Calculated properties

With optB86b-vdW, we obtain for Hf4Mg2CN [P-3m1, #164] a formation energy of -0.74 eV atom⁻¹.
With DD-r2SCANH, we obtain for gallium sesquioxide (Ga2O3) [R-3, #148] a calculated energy band gap of 5.94 eV. In experiments on Ga2O3 (phase not stated), the band gap is 4.8 eV (native surface oxide on Ga).
With PET-OMat-S (machine-learned potential), we obtain for Al4BAs3P2 [R3m, #160] a formation energy of -0.33 eV atom⁻¹.
Calculations on CsHSe [P2_1/m, #11] with DFT (PBEsol) yield a formation energy of -0.72 eV atom⁻¹. Measurements on CsHSe (Pm-3m) find a formation enthalpy of -36.7 kcal/mol (298 K).